Calculated properties

Task: estimate the r2SCAN+rVV10 result for the reaction [C2H3O2]* + HfCp2Cl2 → Cl* + [C2H3O2]Hf(C5H5)2Cl* (HfCp2Cl2 = dichlorobis(cyclopentadienyl)hafnium) at a full inhibitor layer of acetic acid (bound by AcOH + OH* → C2H3O2* + H2O; 6.7 per nm²) on amorphous HfO$_2$ with 6.7 OH/nm² (cell footprint 1.19 nm²) (remark: not checked against measurements; in the adsorbed product the ligand only bridges to the surface; one patch of a glass that a learned potential made).
Answer: energy change of reaction from isolated reactants to adsorbed products 0.24 eV

Task: estimate the r2SCAN+rVV10 result for a cluster of 4 Co atoms on graphene (lowest in energy among the flat-lying isomers).
Answer: shortest Co-Co distance in the cluster 2.29 Å, distance to the nearest surface C atom 2.08 Å, net atomic charge summed over the cluster, Bader method 1.13 e, Σm_Hirshfeld over the cluster atoms (spin only) 7.4 μ_B and binding energy of the cluster to the surface, relative to the free cluster in the same frozen geometry (positive if bound) 0.80 eV

Q: What does r2SCAN+rVV10//rev-vdW-DF2 give for the splitting of surface-bound NH into adsorbed hydrogen and nitrogen atoms on Ir(211) (remark: the same calculation in rev-vdW-DF2 missed its lab check)?
A: The activation energy (E$_a$) relative to the adsorbed reactant state is 1.15 eV.

Q: What does optB88-vdW on rev-vdW-DF2 geometries give for an ordered monolayer of the thiol C8H18S (R-SH → RS* + H*, R = octyl, H* on a surface anion) on bare GaN(10-10) (4.06 molecules per nm², 2 per cell) (remark: not checked against measurements)?
A: The SAM formation energy per molecule vs the unfunctionalized surface and gas-phase precursor (negative if exothermic) is -3.64 eV.

Task: estimate the r²SCAN result for TiRuGe (space group No. 46) (cell edges c, a, b in order of increasing length).
Answer: a 7.188 Å, b lattice parameter 11.317 Å and c 6.558 Å

Task: estimate the ωB97M-V//ωB97X-D3(BJ) result for gaseous TiCpF2⁻ (anion of: (cyclopentadienyl)difluorotitanium) (remark: a ground state's spin is unsure).
Answer: lowest-energy spin multiplicity 3

Q: What does r2SCAN-D4//ωB97X-D3(BJ) give for the gas-phase ion-pair formation e⁻ + pyrazine → C4H3N2⁺ (SMILES [c]1cnccn1) + H⁻ + e⁻ (remark: not checked against measurements)?
A: The 0 K thermochemical limit for the reaction is 11.60 eV.

Q: What does HSE06 on r2SCAN geometries give for an In atom (neighbours O at 2.02, 2.11, 2.14, 2.24 and 2.26 Å; nearest metal Zn at 3.11 Å; 3.12 Å from the defect) at an O vacancy holding two H (charge +1; as two H on metals; the missing O was bonded to 2 Ga and 2 Zn; nearest metals Ga at 1.8 Å, Zn at 2.1 Å, Ga at 2.7 Å, Zn at 3.0 Å and Zn at 3.6 Å) in InGaZnO$_4$ (amorphous, low density, 5.24 g/cm³) (remark: a learned potential made the glass; the structure isn't a minimum in HSE06; this method's Ga and In couplings were 30 to 70% too small in two measured radicals; the isotropic part lacks core polarization; this form is never the stable one in HSE06)?
A: The ¹¹⁵In isotropic hyperfine coupling constant is -30.2 MHz, the ¹¹⁵In A-tensor principal value (smallest by absolute value) is -29.3 MHz, the ¹¹⁵In hyperfine coupling tensor principal component (intermediate in magnitude) is -30.1 MHz and the principal hyperfine parameter A$_{ii}$ of ¹¹⁵In (largest in magnitude) is -31.2 MHz.

Q: What does DD-PBE0 + transition-state theory with r2SCAN prefactors give for an O vacancy in amorphous In-Ga-Zn oxide (In:Ga:Zn = 4:2:3) (168-atom sample no. 1) (remark: a learned potential made the glass; not checked against measurements)?
A: The log₁₀ D$_{eff}$ (cm² s⁻¹) at 400 °C, accounting for trapping in charge state 0, with the Fermi level at the conduction-band minimum is -12.3.

Q: What does LAK on r2SCAN geometries give for an In atom (bonded to 5 O; 3.16 Å from the defect) at an O vacancy holding two H (charge 0; as two H on metals; the missing O was bonded to 4 In; nearest metals In at 2.1 Å, In at 2.4 Å, In at 2.7 Å, In at 2.8 Å and In at 3.5 Å) in amorphous In2O3 (remark: such values missed their lab check, which had only other elements; a learned potential made the glass; includes a lasting rearrangement of the glass)?
A: The ¹¹⁵In NMR quadrupolar coupling parameter C_Q is 251 MHz.

Q: What does HSE06 ΔSCF on r2SCAN+rVV10 geometries give for an N atom (in C3H8N; bonded to 2 C, and to Si of the surface) of the adsorbed product of the step Hf(NEtMe)4 → Hf(NEtMe)3* + NEtMe* on bare Si(100), with buckled dimers (p(2×2)) (coverage 0.85 per nm²) (remark: its lab check passed, but had no case like this; the product may have lower forms)?
A: The N 1s XPS binding energy referred to the vacuum level of the surface before adsorption and calibrated to a single measured peak is 402.98 eV.

Task: estimate the HSE06-D3(BJ)//r2SCAN+rVV10 result for the reaction GeH4(g) + H* → GeH3* + H2(g) (exchange with a surface group; the molecule's Ge atom gives one of its own H atoms to the leaving group, and takes the surface's) at a surface Si atom on Si(001)-(2×1)-H surface, one C atom located just below the surface reaction site (cell cross-section 2.36 nm² parallel to the surface) (remark: not checked against measurements).
Answer: activation energy with respect to the adsorbed reactant 2.15 eV, transition state energy with respect to the isolated reactants 1.84 eV, E$_a$,rev (from adsorbed products) 2.27 eV and maximum uphill energy along the full pathway through desorption, from any state to any later one 2.15 eV

Q: What does PBEsol ΔSCF on r2SCAN+rVV10 geometries give for an N atom (bonded to 2 C and Si, and to Si of the surface) of intact adsorbed SiMe3(NMe2) on bare CoSi2(111), ending in a Si-Co-Si trilayer (coverage 0.91 per nm²) (remark: not checked against measurements)?
A: The N 1s core-level shift vs. N bound to 2 C and Si in gas-phase DMATMS after adding the work function of the adsorbate-free surface is 1.04 eV.

Task: estimate the transition-state theory on r2SCAN+rVV10 result for the reaction MoCl5 → MoCl4* + Cl* at a full inhibitor layer of ethanol (bound by EtOH → C2H5O* + ½ H2; 4.2 per nm²), less one molecule per cell, on bare Pt(111) (1.67 nm² cell, gas at 10 Pa) (remark: not checked against measurements; from a constrained structure, not a true saddle; the inhibitors move aside, over an unknown barrier; the product can fall back, so it assumes a further step that takes 1 s; with estimated vibrations).
Answer: log10(r$_{net}$ / s⁻¹) per site at 250 °C, competing reactions neglected -0.7, log10(r$_{net}$ / s⁻¹) per site at 400 °C, competing reactions neglected -1.2 and log10(r$_{net}$ / s⁻¹) per site at 550 °C, competing reactions neglected -3.4

Task: estimate the TASK result for Ta$_3$B$_2$ (space group No. 127) (remark: not checked against measurements).
Answer: ρ₀λ product along a (constant mean free path approximation) 18.5 ×10⁻¹⁶ Ω m², c-axis ρ₀λ figure of merit in the constant-mean-free-path approximation 11.6 ×10⁻¹⁶ Ω m² and directionally averaged resistivity–mean free path product, constant-λ approximation 15.5 ×10⁻¹⁶ Ω m²

Task: estimate the r2SCAN+rVV10 result for the reaction Ni* + 2 Cl* → Ni vacancy + NiCl2(g) at a top Ni atom (originally bonded to 5 Cl) on NiCl2(10-14) (1.44 nm² cell) (remark: not checked against measurements).
Answer: etch product desorption energy 3.42 eV

Q: What does r2SCAN-D4//ωB97X-D3(BJ) give for dissociative electron attachment to gas-phase Ru(OH)$_2$ producing Ru(OH)⁻ and OH (remark: not checked against measurements; a ground state's spin is unsure)?
A: The 0 K thermochemical limit for the reaction is 3.03 eV.

Q: What does r²SCAN give for an In atom (neighbours O at 2.12, 2.14, 2.23 and 2.36 Å; H at 2.03 Å; nearest metal Ga at 2.90 Å; 1.84 Å from the defect) at an O vacancy holding one H (charge 0; as H on metal; the missing O was bonded to 1 In and 2 Ga; nearest metals In at 1.8 Å, Ga at 1.9 Å, Ga at 2.4 Å, Zn at 2.8 Å and In at 3.0 Å) in non-crystalline In–Ga–Zn oxide with [In]:[Ga]:[Zn] = 2:3:1 (remark: a learned potential made the glass; this form is never the stable one in HSE06)?
A: The spin-up minus spin-down s-electron count in the atomic PAW sphere is 0.032 electrons, the p contribution to the atom's net spin in its projector augmented-wave (PAW) sphere is 0.025 electrons and the net spin of d character in the atom's projector augmented-wave sphere is 0.010 electrons.

Q: What does r2SCAN+rVV10 on rescaled rev-vdW-DF2 geometries give for S in place of one Al atom in the top plane of the Al-terminated γ-TiAl(110) surface (indices of the four-atom cell) (remark: the same calculation in rev-vdW-DF2 missed its lab check on pure metals; the slab may have a lower magnetic state)?
A: The substitution energy ΔE$_{sub}$ (S reservoir: H$_2$S gas minus H$_2$, Al reservoir: solid Al) is -1.49 eV and the segregation energy relative to the equivalent site 5.5 Å below the surface (negative if this site is favored) is -1.86 eV.

Q: What does r2SCAN with HSE06 band edges give for Ni substituting for Si in GeSi$_3$ (space group No. 115) (ordered alloy, Wyckoff position 1c coordinated by 4 Si atoms at 2.36 Å on average, in the growth limit that minimizes the defect formation energy, with Ni and Si chemical potentials of -1.05 and 0 eV referenced to the pure elements) (remark: an unsure finite-size correction; not checked against measurements)?
A: The charge-state -3 formation energy (E$_F$ at the VB maximum) is 6.00 eV.

Task: estimate the optB88-vdW//rev-vdW-DF2 result for the reaction AlH(N(CH3)3)* → AlH* + N(CH3)3* on Al-terminated θ-CuAl2(001) (remark: the same calculation in rev-vdW-DF2 missed its lab check).
Answer: activation energy (E$_a$) relative to the adsorbed reactant state 0.52 eV

Q: What does HSE give for Hf substituting for As in monoclinic As$_2$Se$_3$ (4e site, 3-fold Se coordination, ⟨d⟩ = 2.42 Å) (remark: a charge may not be stable; this method missed its lab check)?
A: The lowest thermodynamically stable charge state is -3 e.

Q: What does DD-PBE0 give for substitutional F at the O site in a-InGaZnO with In:Ga:Zn = 1:1:2 (E$_F$ at the CBM, chemical potentials referenced to ½F$_2$ and ½O$_2$) (remark: a learned potential made the glass; not checked against measurements)?
A: The standard deviation of the site-dependent formation energy for the charge state q = +1 is 0.26 eV.

Task: estimate the HSE result for substitutional F at the O site in a-InGaZnO with In:Ga:Zn = 1:1:4 (Fermi energy at the conduction band edge, ½F$_2$ and ½O$_2$ reference states, O site formerly bound to Ga (1.86 Å), Zn (2.06 Å), In (2.09 Å)) (remark: a learned potential made the glass; not checked against measurements; one site in one model; may include the glass's own relaxation).
Answer: defect formation energy E^f[X^q] for q = +1 -1.10 eV